Zr<sub>3</sub>Lu [Pmm2, No. 25] was studied in MACE-MPA-0 (machine-learned potential) (remark: without LO-TO splitting), where its highest phonon wavenumber at q = 0 (without LO–TO splitting) equals 119 cm^-1.

Cd<sub>6</sub>MgSe<sub>6</sub>Te [R3m, No. 160] was studied in DFT (PBEsol) (remark: without LO-TO splitting), where its highest phonon wavenumber at q = 0 (without LO–TO splitting) equals 311 cm^-1.

Within DFT (r2SCAN), Mg2CdZn2S5 [I-4m2] (+3% biaxial strain in the (001) plane) (remark: without LO-TO splitting) is found to have a highest phonon wavenumber at q = 0 (without LO–TO splitting) of 393 cm^-1.

Within DFT (r2SCAN), Pt<sub>3</sub>Co [R-3m, No. 166] (remark: without LO-TO splitting) is found to have a highest phonon wavenumber at q = 0 (without LO–TO splitting) of 271 cm^-1.

Within DFT (PBEsol), K4SSe [R-3m] (remark: without LO-TO splitting) is found to have a highest phonon wavenumber at q = 0 (without LO–TO splitting) of 177 cm^-1.

Within HISS, vanadium diantimonide [I4/mcm, No. 140] (biaxially strained by -3% in the (110) plane, cell otherwise fixed) (remark: without LO-TO splitting) is found to have a highest phonon wavenumber at q = 0 (without LO–TO splitting) of 310 cm^-1.

Within GFN1-xTB (tight binding), Al<sub>2</sub>PAs [P3m1, No. 156] (biaxially strained by +1.2% in the (0001) plane) (remark: without LO-TO splitting) is found to have a highest phonon wavenumber at q = 0 (without LO–TO splitting) of 383 cm^-1.

Within DFT (r2SCAN), Ru [R-3m] (remark: without LO-TO splitting) is found to have a highest phonon wavenumber at q = 0 (without LO–TO splitting) of 267 cm^-1.

SnIn<sub>5</sub>Ni<sub>6</sub> [R32, No. 155] (+2.25% shear, axes [0001] and [1-100]) was studied in DFT (r2SCAN) (remark: without LO-TO splitting), where its highest phonon wavenumber at q = 0 (without LO–TO splitting) equals 228 cm^-1.

Within hybrid DFT (HSE06), Au<sub>2</sub>NiSi [I4/mmm, No. 139] (remark: without LO-TO splitting) is found to have a highest phonon wavenumber at q = 0 (without LO–TO splitting) of 206 cm^-1.

Ga5P3Sb2 [R3m] (+1.6% uniaxial strain along [11-20]) was studied in DFT (r2SCAN) (remark: without LO-TO splitting), where its highest phonon wavenumber at q = 0 (without LO–TO splitting) equals 363 cm^-1.

Within hybrid DFT (HSE06), Na2ZnSiS2Se2 [Fmm2] (remark: without LO-TO splitting) is found to have a highest phonon wavenumber at q = 0 (without LO–TO splitting) of 495 cm^-1.